We ran r²SCAN+D3(BJ) on a Ga dopant on a Re site (GaRe) (next to 4 S and 2 Se) in orthorhombic MoReS<sub>3</sub>Se (Pmm2) (substitution level 1/4) and found that its lattice parameter a is 3.311 Å, its length of lattice vector b is 12.22 Å, its unit-cell edge length c is 5.549 Å, its average distance from the dopant site to its 6 nearest neighbors is 2.469 Å and its atomic volume change ΔΩ/Ω<sub>0</sub> is 2.329 %.
When a (110) thin film of Ba<sub>4</sub>Mg<sub>5</sub>Y (roughly 12 angstroms thick, using the ordered phase's crystallographic axes) is calculated with vdW-DF2, the workfunction is 2.96 eV.
We ran r²SCAN+SOC on a (0001) slab of trigonal YbAl<sub>2</sub>Ge<sub>2</sub> (P-3m1) (20.2 Å thick film) and found that its surface energy γ is 0.90 J/m2.
When neutral antisite Cu on the Ag sublattice (CuAg) (site 2 of 2) in tetragonal Au<sub>12</sub>Ag<sub>3</sub>Cu (P4/mmm) (32 atoms per supercell) is calculated with BEEF-vdW, the density of states within about 0.4 eV of the Fermi energy is 0.289 states/eV per atom.